Calculated properties

We ran rev-vdW-DF2 on r²SCAN+rVV10 geometries on one Ar atom in hydrogenated amorphous silicon nitride (a-SiN:H, 20 at.% H, Si44N62H26 supercell) (at the migration bottleneck of one model cell, inside a ring containing 8 Si and 8 N, centre 1.36 Å from the nearest atom of the guest-free glass, minimum guest–host distance 2.22 Å (Ar–H)) (remark: not checked against measurements; the glass is a bond-switching model) and found that its permeation barrier (highest point on the lowest-barrier path through the glass, relative to the free gas) is 2.71 eV and its diffusion barrier (highest point on the lowest-barrier path through the glass, relative to the lowest-energy site) is 2.41 eV. We ran a collision-limit estimate on ωB97M(2)//PBE0-D3(BJ) on the gas-phase reaction Bi(nPr)Cl2 → BiCl2 + nPr (remark: not checked against measurements) and found that its log10 k∞ (s⁻¹), upper bound, 200 °C is -3.6, its log10 k∞ (s⁻¹), upper bound, 300 °C is 0.5 and its log10 k∞ (s⁻¹), upper bound, 400 °C is 3.4. We ran TASK on r²SCAN geometries on heavily H-doped ZnO (P6₃mc) at a doping level of 8.8×10²⁰ cm⁻³ (2.08% of O replaced) (neutral dopant in a 3m configuration, repeated periodically, cell clamped at the dopant-free r2SCAN lattice, SO coupling ignored) (remark: not checked against measurements; another form is close in energy, and other methods may prefer it) and found that its impurity scattering potential for electrons (rms matrix element times cell volume) at q = 0.60 Å⁻¹ and 1.05 eV from the conduction band edge is 160 eV Å³. When an N atom (bonded to H and 2 C) of intact adsorbed pyrrole on dried amorphous SiO2, with strained, exposed Si and 1.4 free OH per nm² (coverage 0.69 per nm²) is calculated with HSE06 ΔSCF on r²SCAN+rVV10 geometries (remark: not checked against measurements; one small patch, and a learned potential made the glass; the surface is metastable, as it has a lower form), the core-level N 1s binding-energy shift (relative to N bonded to H and 2 C in gaseous pyrrole) is 1.10 eV. When gaseous GeOBr2 (name: dibromooxogermanium) is calculated with r²SCAN-D4//ωB97X-D3(BJ) (remark: this method's mean absolute error is over its lab check's limit), the first vertical ionization energy is 10.35 eV. When atomic Br adsorbed on Mo(110) precovered with 8.0 N per nm² (1.12 nm² cell) is calculated with rev-vdW-DF2, the net Bader charge of the adsorbate is -0.38 e, the ΔΦ_ads is -0.05 eV and the largest harmonic frequency of the adsorbed species is 164 cm⁻¹. When the OsI2 + I⁺ + 2e⁻ channel in the electron ionization of gas-phase OsI3 is calculated with B2GP-PLYP-D3(BJ)//ωB97X-D3(BJ) (remark: not checked against measurements; includes a large, rough spin-orbit shift), the thermodynamic threshold (T = 0 K) is 12.62 eV. When the gas-phase reaction Sc(OEt)3 → Sc(OH)(OEt)2 + C2H4 is calculated with transition-state theory on r²SCAN-D4//PBE0-D3(BJ) (remark: not checked against measurements), the log10 of the high-pressure-limit rate constant in s⁻¹ at 200 °C is -16.0, the log10 of the high-pressure-limit rate constant in s⁻¹ at 300 °C is -10.8 and the log10 of the high-pressure-limit rate constant in s⁻¹ at 400 °C is -7.2. We ran PBEsol on CaCd2 (space group Imma) (r2SCAN structure, axes a < b < c) and found that its Sharvin conductance per unit area through the (111) plane is 0.523 ×10¹⁵ S/m². We ran r²SCAN+rVV10 on an unsupported 5-cation-layer HfO2 (011) slab cleaved from the antipolar Pbca phase (indices defined for lattice constants 10.0, 5.2, 5.0 Å, nothing adsorbed) (remark: the same calculation in HSE06 missed its lab check; it may have no barrier to the lower form; only metastable; the k-mesh can miss a band edge) and found that its IE from the bulk valence band edge (two-face mean) is 6.99 eV. When wurtzite ZnO with Mg on 50% of the cation sites, with the dopants confined to every second basal plane (stress-free, Zn24Mg24O48 cell, single domain) is calculated with LDA (remark: not checked against measurements), the elastic constant C11 is 214 GPa, the elastic constant C12 is 125 GPa, the elastic constant C13 is 110 GPa, the elastic constant C33 is 182 GPa and the elastic constant C44 is 45 GPa. When orthorhombic PtF6 is calculated with rev-vdW-DF2 (remark: not checked against measurements; open d shells are described poorly without a U), the formation enthalpy is -1.17 eV/atom. We ran rev-vdW-DF2 on an adatom of S on the S face on free-standing monolayer MoSSe (Janus 2H) and found that its stable defect charge q (EF = midgap) is 0.00 e. When the reaction Ta(NH2)* → Ta(NH)* + H* on N-terminated ε-TaN(10-11) is calculated with optB88-vdW//rev-vdW-DF2 (remark: the same calculation in rev-vdW-DF2 missed its lab check), the intrinsic activation energy of the surface step, from the adsorbed reactant is 0.96 eV. When an In atom (neighbours O at 2.05, 2.09, 2.23, 2.23, 2.27 and 2.47 Å; nearest metal Ga at 3.23 Å) in amorphous indium gallium zinc oxide with an atomic ratio of In:Ga:Zn = 3:1:1 (pristine structure from quench run 4) is calculated with LAK ΔSCF on r²SCAN geometries (remark: not checked against measurements; a learned potential made the glass), the In 3d core-level shift (CLS) from the mean In binding energy in the pristine film is -0.05 eV. We ran rev-vdW-DF2//r²SCAN+rVV10 on the etch step (*N)2(*NH)SiF + HF(g) + HF(g) → (*N)(*NH)SiF2 + *NH + HF(g) (HF breaking the Si-N back bond (to *N), with a second HF as the proton's relay) on β-Si3N4(0001) with a mixed termination of 6.0 OH nm⁻² and 6.0 NH nm⁻² (A_cell = 1.50 nm²) (remark: not checked against measurements; a better way to the gas may need less; the surface is metastable, as it has a lower form) and found that its energy required to desorb the volatile reaction product is 0.24 eV. When the gas-phase ion-pair formation e⁻ + MoCl3(NMe2) → MoCl2(NMe2)⁺ + Cl⁻ + e⁻ is calculated with r²SCAN-D4//ωB97X-D3(BJ) (remark: not checked against measurements), the thermodynamic threshold (T = 0 K) is 7.50 eV. When the gas-phase reaction WF6 + cyclo[OSiH2OSiH2OSiH2] → W(OSiH2OSiH2OSiH2F)F5 (second reactant: a molecular model of a siloxane ring of three Si; surface modeled: silica) is calculated with PW6B95-D3(BJ)//ωB97X-D3(BJ) (remark: not checked against measurements; part of the path wasn't followed, so the barrier may be higher), the H(TS) − H(separated reactants) at 298 K on the singlet (S = 0) surface is 63.6 kJ/mol. We ran transition-state theory on r²SCAN+rVV10 on the reaction Si-H* + BuSH → Si-SBu* + H2 (BuSH = butanethiol) on 4H-SiC(0001) slab with every top-layer silicon atom terminated by one hydrogen atom (0.98 nm² supercell, gas pressure 10 Pa) (remark: not checked against measurements; on the hexagonally stacked one of this polytype's two terraces) and found that its log₁₀ of the Arrhenius prefactor for desorption of the gaseous reaction product, in s⁻¹, at 250 °C is 11.4 and its log10[k_des(product) (s⁻¹)] at 250 °C is 12.0. We ran r²SCAN ΔSCF on an O atom (neighbours Ga at 1.89 Å (which has 4 O), Zn at 1.95 Å (4 O), In at 2.30 Å (6 O), In at 2.50 Å (5 O); 3.98 Å from the defect) at an O vacancy (charge +2; the missing O was bonded to 3 In and 1 Zn; nearest metals In at 2.1 Å, Zn at 2.2 Å, In at 2.4 Å, In at 2.9 Å and Ga at 3.0 Å) in InGaZnO4 with an amorphous structure (remark: not checked against measurements; a learned potential made the glass; without the cell's charged background, about 0.2 eV higher per unit of positive charge) and found that its O 1s core-level shift (CLS) from the mean O binding energy in the pristine film is 0.24 eV. When the reaction MoF6 → MoF5* + F* at a full inhibitor layer of acetylacetone (enol) (bound by Hacac → C5H7O2* + ½ H2; 2.7 per nm²) on pristine W(110) (1.48 nm² supercell, gas pressure 10 Pa) is calculated with transition-state theory on r²SCAN+rVV10 (remark: not checked against measurements; each molecule is taken to wait as the bound ion; from a constrained structure, not a true saddle; the adsorbed precursor is ionized, so this holds only at about one per cell; the inhibitors move aside, over an unknown barrier; the product can fall back, so it assumes a further step that takes 1 s; the rate leaves out the wait in a deeper state, so may be far too fast; the top may be a constrained point on the way into the layer; with estimated vibrations), the log10 of the site-normalised net rate (s⁻¹) at 250 °C, parallel reactions not considered is 3.8, the log10 of the site-normalised net rate (s⁻¹) at 400 °C, parallel reactions not considered is 3.9 and the log10 of the site-normalised net rate (s⁻¹) at 550 °C, parallel reactions not considered is 2.3. When the gas-phase ion-pair formation e⁻ + BCl(OtBu) → B(OtBu)⁺ (as loosely held pieces) + Cl⁻ + e⁻ is calculated with PBE0-D3(BJ)//ωB97X-D3(BJ) (remark: not checked against measurements), the thermodynamic threshold (T = 0 K) is 7.90 eV. When an O atom (bonded to 2 In and 1 Ga; 3.56 Å from the defect) at an O vacancy (charge +2; the missing O was bonded to 2 In and 1 Ga; nearest metals In at 2.2 Å, In at 2.4 Å, Ga at 2.8 Å, Ga at 3.1 Å and Ga at 3.4 Å) in amorphous InGaO_x (In/Ga = 1/1) is calculated with LAK on r²SCAN geometries (remark: such values missed their lab check; a learned potential made the glass; includes a lasting rearrangement of the glass), the ¹⁷O NMR quadrupolar coupling parameter C_Q is 4.77 MHz. We ran PBEsol on r²SCAN geometries on Si diffusing by the vacancy mechanism in hexagonal NbN (space group P-6m2, #187) (occupying the Nb lattice site, associated with a missing Nb atom) (remark: not checked against measurements; activation energies built on it missed their lab check) and found that its barrier to migration parallel to the (001) plane is 3.31 eV, its upper bound on the 3D migration barrier is 3.86 eV and its E_saddle,max (solute hops) − E_min (solute–vacancy pair) is 3.31 eV.